Computed values

•Ge(Ge)_3 with added F near the interface between nitrided GeO$_{2}$ and Ge(001), 0.9 Å into the Ge from interface 2 | r²SCAN (remark: one site in one model; the site was built around H, so may be tight; a lower structure may be missing; not checked against measurements) | energy released on binding a free F atom, with the defect in charge state 0 both before and after 4.51 eV | E$_{bind}$ (isolated F atom reference, E$_{F}$ = E$_{VBM}$(Ge), > 0 if bound) 4.37 eV | E$_{bind}$ (isolated F atom reference, E$_{F}$ = E$_{V}$ + E$_{g}$/2 of Ge, > 0 if bound) 4.24 eV | BE relative to gas-phase atomic F (E$_{C}$ − E$_{F}$ = 0 in Ge, positive = favorable binding) 4.10 eV
one Se atom on free-standing h-BN monolayer with a four-atom pore (one N plus its three neighbours removed) lined by 6 substitutional O, at the transition state for passing through | r2SCAN+rVV10 | substrate deformation energy 0.35 eV | M$_{tot}$ (spin) 2 μB
CO2 adsorbed on Si(100)-(2×1), with one NH2 and one H on each dimer, and every NH2 on the same side of the row, coverage 0.85 per nm², intact | ωB97M-V//r2SCAN+rVV10 (remark: not checked against measurements; at best metastable, as a reacted form is lower in r2SCAN+rVV10) | E$_{ads}$ (negative for stable adsorption) -0.26 eV
the reaction CoCl2* → CoCl* + Cl* on Al/Co-terminated CoAl(110) precovered with 14.3 Al per nm², 0.91 nm² cell | RPBE//rev-vdW-DF2 (remark: this method puts whole depositions too far uphill; an adsorbed state may be short-lived; it may split as it lands; the surface itself rearranges) | energy of reaction with all species adsorbed separately -0.18 eV
short-circuited RhAl/BaTiO$_{3}$/RhAl (001) heterostructure with Rh-terminated RhAl and with BaTiO$_{3}$ in the tetragonal P4mm phase, 17 cation planes thick, ending in BaO, CsCl-type RhAl strained to fit the film, abrupt single-domain model | self-consistent HSE06 on r2SCAN+rVV10 geometries (remark: the same calculation in HSE06 missed its lab check; the electrode is strained by up to 5.7%; a hybrid is unreliable in the metal) | conduction-band offset from the electrode Fermi level (P away from the interface) 0.97 eV | φ$_{Bn}$ at the interface where P points from the film into the electrode 0.91 eV | Φ$_{p}$ (P pointing away from the interface) 2.36 eV | hole barrier height for polarization directed toward the interface 2.42 eV
clean AlN(10-10), reaction B(C2H5)3(g) → B(C2H5)2* + C2H5* (dissociative adsorption; B(C2H5)2 goes to the N atom and C2H5 to the Al atom) at two bonded surface atoms (bare Al and bare N), 1.23 nm² cell | r2SCAN+rVV10 (remark: so low a frequency is only rough) | lower bound on the imaginary barrier frequency ω‡ 144 cm^-1
amorphous oxide of In and Zn in the atomic ratio 5:1, In atom (bonded to 5 O and 1 H; to 6 O without the defect; 1.97 Å from the defect) at an O vacancy holding one H (charge -1; as H on metal; the missing O was bonded to 4 In; nearest metals In at 2.0 Å, In at 2.2 Å, In at 2.3 Å, In at 2.4 Å and Zn at 3.3 Å) | r²SCAN (remark: such values missed their lab check, which had only other elements; a learned potential made the glass; it may ionize in a larger cell; metals trap two of the electrons, and in HSE06 such forms are almost never as stable as charge +1) | ¹¹⁵In quadrupolar coupling constant C_Q -107 MHz | quadrupole asymmetry parameter η 0.74
orthorhombic antipolar ZrO$_{2}$ (space group No. 61, Pbca) containing uncompensated oxygen vacancies on 3.12% of the O sublattice, clamped to the polar phase's (001) plane at -2% biaxial strain, in its own lowest orientation, Zr32O62 cell | r2SCAN+rVV10 (remark: not checked against measurements) | minimum pseudocubic lattice parameter 4.962 angstrom | intermediate pseudocubic lattice parameter 5.163 angstrom | longest pseudocubic lattice parameter 5.260 angstrom
an N vacancy near the interface of HfO2 on GaN(0001), 1.5 Å into the GaN from interface 1, the Ga face, (0001), of GaN against HfO2, total charge +2, reaction: H in the N vacancy → the vacancy + H on a nearby anion | HSE (remark: one path at one site in one model; an end point may not be fully relaxed; the products have a lower arrangement; not checked against measurements) | activation energy of the reverse reaction 0.84 eV
Si(OH)$_{3}$-GeH$_{3}$ + OH⁻ + N(CH$_{3}$)$_{4}$⁺ reaction (aqueous, Si-Ge cleavage, SiGe cluster model), 3 further explicit waters, etchant at 1 mol/L, its parts already together, associative path | r2SCAN-D4/SMD//B3LYP-D4 (remark: this method missed its lab check) | G(product complex) − G(separated reactants) at 25 °C -108.8 kJ/mol
bare (010) β-Ga$_{2}$O$_{3}$, surface O atom (bonded to 2 Ga, and to Hf of the adsorbate; 0.1 Å below the adsorbate-free surface's top heavy atom; one of 2 alike) beside reacted HfCl4 (split into Cl3Hf (on Ga and O) and Cl (on Ga)), coverage 0.73 per nm² | r2SCAN on r2SCAN+rVV10 geometries (remark: the surface is metastable, as it has a lower form; other products may be lower) | Bader charge on O in the ground state -1.30 e | QTAIM charge of O in the presence of the core hole, including the hole's charge -0.80 e | initial-state O 1s CLS range over like atoms (max − min) 0.13 eV
hydroxylated α-cristobalite SiO$_{2}$(101) with 4.9 single silanols per nm², reaction O-Mn(C5H5)* + H2S → O-Mn(SH)* + CpH (co-reactant's ligand exchange; following O-H* + MnCp2 → O-Mn(C5H5)* + CpH; the grafted Mn is bonded to one O and one OH of the surface), 1.63 nm² cell | transition-state theory on RPBE//r2SCAN+rVV10 (remark: r2SCAN+rVV10 missed its lab check on barriers; the reference surface isn't in its lowest form; the reference surface relaxed to a lower form) | log10 of the rate in s⁻¹ per unoccupied site for gas-phase reactant at 1 Torr crossing the barrier at 100 °C -0.3 | log10 of the rate in s⁻¹ per unoccupied site for gas-phase reactant at 1 Torr crossing the barrier at 200 °C 0.2 | log10 of the rate in s⁻¹ per unoccupied site for gas-phase reactant at 1 Torr crossing the barrier at 300 °C 0.5 | log10 of the rate in s⁻¹ per unoccupied site for gas-phase reactant at 1 Torr crossing the barrier at 400 °C 0.8
atomic F on the Mo/Si-terminated tetragonal MoSi2(110) surface, the most weakly bound atom of an adsorbed layer of 9.3 F atoms/nm² (5 per cell), with the others left on the surface, most stable site | rev-vdW-DF2 (remark: metastable, as a structure with a displaced host atom lies lower) | smallest of the three fluorine vibration frequencies in the rigid-lattice approximation 124 cm^-1 | frequency ν of the second stiffest of the three localized F modes with the host held fixed 217 cm^-1 | highest of three vibrational eigenfrequencies with only the F atom free to move 512 cm^-1
ZnEt2 adsorbed on bare Ge(111), with adatoms and rest atoms (2×2), coverage 0.60 per nm², intact | r2SCAN+rVV10 (remark: at best metastable, as a reacted form is lower in r2SCAN+rVV10) | closest bonding distance of adsorbate Zn to surface Ge 2.87 angstrom | largest Zn-C bond length change upon adsorption 0.024 angstrom
gas-phase protolysis Pt(CH3O)(CH3)2Cp + CH3OH → Pt(CH3O)2(CH3)Cp + CH4 | transition-state theory with Eckart tunneling on ωB97M-V//ωB97X-D3(BJ) (remark: this method missed its lab check on rates; part of the path wasn't followed, so the barrier may be higher) | log10 of the high-pressure-limit rate constant (cm³ molecule⁻¹ s⁻¹) at 100 °C -37.4 | log10 of the high-pressure-limit rate constant (cm³ molecule⁻¹ s⁻¹) at 200 °C -32.6 | log10 of the high-pressure-limit rate constant (cm³ molecule⁻¹ s⁻¹) at 300 °C -29.5 | log10 of the high-pressure-limit rate constant (cm³ molecule⁻¹ s⁻¹) at 400 °C -27.2
near-interface N–H complex (N on the Si site) in Si$_{4}$O$_{5}$N$_{2}$/Si(001), 7.3 Å into the Si from interface 1 | HSE (remark: one site in one model; one charge is only metastable; the passivant doesn't stay bonded at the defect; this method missed its lab check) | thermodynamic transition level ε(+1/0) relative to the Si valence band maximum -0.23 eV